At the r2SCAN+D3(BJ) level, Hf₂TiS₆ (C2/m, monoclinic) (biaxial ε_∥ = +1%, (001) plane) shows an atomic volume of 21.5 Å³/atom.
According to PBEsol, Hf₂ZrMoN₄ (P3m1, trigonal) (biaxial ε_∥ = -2%, (0001) plane) has an atomic volume of 11.1 Å³/atom.
According to SevenNet-l3i5+D3(BJ) (machine-learned potential), CdSnO₂ (P4mm, tetragonal) has an atomic volume of 16.0 Å³/atom.
According to r2SCAN, ordered Si₂.₅Ge₀.₅C₂ (I4̄m2, tetragonal) (+0.5% [001] uniaxial strain) has an atomic volume of 12.0 Å³/atom.
At the PBEsol level, MgTaInC (P6̄m2, hexagonal) shows an atomic volume of 16.2 Å³/atom.
At the MACE-MPA-0 (machine-learned potential) level, chalcopyrite MgSiN2 (I-42d) shows an atomic volume of 10.8 Å³/atom.
According to PET-OMAD-S+D3(BJ) (machine-learned potential), ordered W₀.₅Mo₀.₅S₁.₅Se₀.₅ (P3m1, trigonal) (biaxial ε_∥ = -2.25%, (0001) plane) has an atomic volume of 16.3 Å³/atom.
At the PBE level, ordered Ge₀.₁₈₇₅Si₀.₈₁₂₅ (Cm, monoclinic) (biaxial ε_∥ = -0.8%, (001) plane) shows an atomic volume of 20.8 Å³/atom.